formula & space group & theory & atomic volume [Å³/atom] \\
\hline
Ir4Cu3Pd & C222 & PBEsol & 13.2 \\